Computed values

Compound, Symmetry, Case, Functional, E_f [eV atom⁻¹]
rhombohedral NbZrC2, R-3m, -, r2SCAN+rVV10, -0.88
TiAs, P63/mmc, -, r2SCAN, -1.06
InAlO2, R-3m, -, r2SCAN, -2.39
orthorhombic InAsSe, Pnma, -, r2SCAN+rVV10, -0.44
monoclinic Al2Sr3As4, C2/c, -, r2SCAN, -1.17
monoclinic Pd16MoSi15, Cm, -, r2SCAN, -0.42
monoclinic TlRu32Mg31P32, Cm, -, PBEsol, -0.64
tetragonal CaB2C2, I4/mcm, -, r2SCAN+rVV10, -0.44
monoclinic FeMnY2O6, P2_1/c, -, r2SCAN, -2.91
orthorhombic Nb24Si48C, C222, spin-unpolarized, r2SCAN, -0.49
Cu5Au6In, P2/m, -, r2SCAN, -0.07
tetragonal InPt7Ca2P3, I-4m2, -, r2SCAN, -0.95